Computed values

PtTeSe/MoSSe bilayer
functional: r²SCAN+rVV10
binding energy: 16.28 meV/Å²
spacing: 3.461 Å
interface dipole: 0.124 eV

1L-α-In2Se3 (tetrahedral In down)/Ti(0001) interface
functional: r²SCAN+rVV10
remark: the sheet didn't stay whole
unrelaxed work of separation: 6.194 J/m²
spacing: 1.877 Å
work function of the contact: 4.578 eV
change of vacuum level on adding the sheet: 0.730 eV

W(110) on YPO4(100) (zircon structure)
functional: r²SCAN+rVV10 with HSE06 band edges
electron barrier: 3.43 eV

F-43m BAs(110) with an I4/mcm Co2B(101) overlayer
functional: r²SCAN+rVV10
shortest distance across: 2.00 Å
interface dipole: -0.39 eV